Computed values

| formula | space group | case | functional | remark | result |
|---|---|---|---|---|---|
| CsRbNaYCl6 | #216 | -1.6% equibiaxial strain in (001) | DFT-PBEsol | - | m_e* 1.30 m0 |
| TaZr2TiN2 | Amm2 | - | PET-OMat-S (machine-learned potential) | without LO-TO splitting | highest-frequency Γ mode without LO–TO splitting 558 1/cm |
| V2MoCrN4 | #187 | - | DFT (LDA) | - | electronic density of states near the Fermi level (within about 0.2 eV) 0.496 states/eV per atom |
| CrZn3Se4 | #215 | AFM, alternating (001) planes | DFT-PBEsol | - | electronic density of states near the Fermi level (within about 0.4 eV) 0.553 states/eV per atom; highest spin magnetic moment among all atomic sites 3.117 Bohr magnetons; total energy with respect to the ferromagnetically initialized calculation 47.48 meV per Cr atom |
| strontium orthostannate | #138 | under uniaxial strain of +0.5% in the [001] direction | DFT-PBEsol | - | median ħω of optical transitions 8.394 eV; energy difference ΔE with respect to the unstrained lattice 0.141 meV atom⁻¹; uniaxial stress (tension positive) 0.747 GPa |
| CsCrAs2S7 | #5 | - | SevenNet-l3i5 (machine-learned potential) | not the ground state | Hill-averaged shear modulus G_H 6.43 GPa; VRH Young's modulus 16.16 GPa; ν_VRH 0.257; longitudinal sound velocity v_l (polycrystalline) 2.634 km s⁻¹; transverse elastic wave velocity in the polycrystal 1.505 km s⁻¹; Debye temperature from elastic constants 160.7 K |
| AlInSi2O6 | #149 | - | rev-vdW-DF2 | doubtful: the cell is unstable against strain in DFT | elastic stiffness coefficient c11 245.3 GPa; elastic stiffness coefficient c12 88.42 GPa; elastic stiffness coefficient c13 4.57 GPa; elastic stiffness coefficient c33 15.80 GPa; elastic stiffness coefficient c44 -10.27 GPa |
| Zn5Ir6Al | #71 | uniaxially strained by +2% along [100], zero transverse strain | DFT-HSE06 | - | electronic density of states near the Fermi level (within about 0.4 eV) 0.375 states/eV per atom; energy difference ΔE with respect to the unstrained lattice 6.361 meV atom⁻¹; uniaxial stress (tension positive) 7.353 GPa |
| Hf4AuCu2Ga | #166 | - | DFT-HSE06 | - | elastic stiffness coefficient c33 216.7 GPa; elastic stiffness coefficient c44 36.99 GPa; ν_VRH 0.364; longitudinal sound velocity v_l (polycrystalline) 3.865 km s⁻¹; transverse elastic wave velocity in the polycrystal 1.789 km s⁻¹; Debye temperature from elastic constants 228.8 K |
| BaAu2VSe4 | #23 | AFM, alternating (001) planes | DFT-r2SCAN | doubtful: it includes the strain energy of another functional's geometry | relative energy vs. FM start 1.02 meV per V atom |
| ZnIr2Ge | Fm-3m | - | DFT (LDA) | - | electronic density of states near the Fermi level (within about 0.2 eV) 0.390 states/eV per atom; ⟨v_F⟩ 3.419 10⁵ m/s |
| Ni8AgAu3 | #187 | - | PET-OMat-S (machine-learned potential) | - | cell volume per atom 13 Å³/atom |
| Sr2ZrO2S2 | #139 | - | DFT (LDA) | - | bulk modulus K 98 GPa |
| zinc titanium nitride | #156 | - | DFT-PBEsol | - | bulk modulus K 214 GPa |
| Nb2Cr3Ru | #166 | - | MACE-MPA-0 (machine-learned potential) | without LO-TO splitting | highest-frequency Γ mode without LO–TO splitting 283 1/cm |
| AuGaS2 | #122 | - | DFT-PBEsol | doubtful: two programs disagree under PBEsol | cell volume per atom 21 Å³/atom |
| C20H8S2 | #14 | - | DFT (LDA) | - | calculated min. direct gap 1.894 eV |
| ScIn2Al2Sb5 | #160 | - | DFT-PBEsol | - | E_f -0.1 eV/atom |
| ZrAu6Al | P4/mmm | - | r2SCAN+SOC | - | cell volume per atom 18 Å³/atom |
| B6As5Sb | Pm | -1% biaxial strain in the (100) plane | DFT-r2SCAN | - | m_e* 0.29 m0 |
| Ca3SrNb2O9 | P-3m1 | - | HSE06+BSE | - | E_b (lowest direct exciton) 0.877 eV; refractive index at 589 nm including excitonic effects 2.031 |
| MgZn4Se2Te3 | #160 | - | DFT-HSE06 | - | calculated min. direct gap 1.613 eV |
| La2RhPt3Sn4 | #115 | pressure: 2 GPa | BLYP | - | electronic density of states near the Fermi level (within about 0.2 eV) 0.672 states/eV per atom |
| Mg3Hg3Se4Te2 | #156 | - | DFT-PBEsol | without LO-TO splitting | highest-frequency Γ mode without LO–TO splitting 304 1/cm |
| niobium diselenide | #186 | under uniaxial strain of -0.5% in the [11-20] direction | r2SCAN+D3(BJ) | - | avg. transverse strain ε_T 0.167 % |
| Y3ScO6 | R-3 | - | MACE-MPA-0 (machine-learned potential) | - | cell volume per atom 14 Å³/atom |
| C9H7As3 | #2 | - | rVV10 | - | direction-averaged hole mass m_h (harmonic mean) 1.492 m0 |
| NaTlRuF6 | #216 | - | DFT-r2SCAN | - | crystal density 5.232 g/cm³; average distance from each atom to its closest neighbor 2.149 Å; a-axis lattice constant 8.251 Å; average nearest-neighbor distance at the 12-coordinate Na site 2.920 Å |
| Zr2B3 | Cmcm | +2% uniaxial strain along [001] | PET-OMAD-S (machine-learned potential) | - | energy difference ΔE with respect to the unstrained lattice 5.359 meV atom⁻¹; uniaxial stress (tension positive) 7.671 GPa |
| Cs2LiRhF6 | #164 | - | SevenNet-l3i5 (machine-learned potential) | - | bulk modulus K 20 GPa |
| Ca3NiMnO6 | #167 | -3.6% biaxial strain in (11-20), no Poisson relaxation | MACE-MPA-0 (machine-learned potential) | not the ground state | energy difference ΔE with respect to the unstrained lattice 30.70 meV atom⁻¹; mean in-plane normal stress in the tension-positive convention -12.73 GPa |
| Hf8V | #139 | - | DFT-PBEsol | - | calculated band gap 0.0 eV |